Calculated properties

self-consistent phonons (a learned potential corrected by r2SCAN, on DFT's structure as the potential relaxed it when warm) gives Y2WSiO8 (#82) (temperature: 300) a minimum static SCPH frequency in the supercell at 300 K with a machine-learned potential corrected to r2SCAN of -19 cm^-1, a static frequency of the softest cell-doubling mode at 300 K (SCPH, r2SCAN-corrected potential) of -19 cm^-1, a static-limit frequency of the softest q = 0 optical phonon at 300 K from SCPH with a machine-learned force field corrected to r²SCAN of 80 cm^-1, a lowest optical ω_static(Γ), if polar (SCPH, 300 K, r2SCAN-corrected MLP) of 80 cm^-1, an anharmonicity score σ^A at 300 K from SCPH using an r2SCAN-corrected MLIP of 0.24 and a SCPH atomic volume at 300 K using an r2SCAN-corrected potential of 11.73 Å³ per atom.